S1 Te1 Tl1 Y1 [R3m, No. 160] by PET-MAD-S 1.6 (machine-learned potential) -> lowest zone-center optical phonon frequency (negative if imaginary) 45.23 cm-1, lattice thermal conductivity at 300 K, averaged over x, y and z 1.408 W/(m·K), lattice contribution to the thermal conductivity normal to the c axis at 300 K 1.691 W/(m·K), lattice contribution to the c-axis thermal conductivity at 300 K 0.843 W/(m·K), average lattice thermal conductivity of the isotopically pure crystal at 300 K 1.413 W/(m·K)
Cd1 I2 O2 Pb2 [C2/m, No. 12] by LDA -> directional harmonic mean hole mass ⟨1/m_h*⟩⁻¹ 1.129 m_0, Hill shear modulus 17.45 GPa, modulus of elasticity (Hill average) 44.89 GPa, Poisson's ratio (Voigt–Reuss–Hill average) 0.286
Te2 Zr1 [Fd3̄m, No. 227] by r²SCAN -> V/N 32.5 Å3/atom
Li1 Na1 S1 [P4/nmm, No. 129] by r2SCAN+D3(BJ) -> calculated lowest direct bandgap 3.854 eV
As2 H2 K3 Rb1 Zn2 [Pm, No. 6], -3.6% [001] uniaxial strain, lateral dimensions fixed by r²SCAN (remark: without LO-TO splitting) -> highest optical phonon frequency at Γ 1319 cm-1
Zn3 Zr1 [Pm3̄m, No. 221] by r2SCAN+SOC -> electronic density of states near the Fermi level (within about 0.2 eV) 0.614 states/eV per atom, mean carrier speed at the Fermi energy 4.634 10⁵ m/s
Cs1 Cu1 S1 [Cmcm, No. 63], uniaxial strain ∥ [010]: +2.4% by PBEsol -> V/N 32.7 Å3/atom
Al2 Ga1 In2 P5 [I4̄m2, No. 119] by PET-MAD-S 1.6 (machine-learned potential) -> Hill shear modulus 39.92 GPa, modulus of elasticity (Hill average) 101.3 GPa, C11 134.3 GPa, C12 28.91 GPa, C13 55.89 GPa, C33 109.8 GPa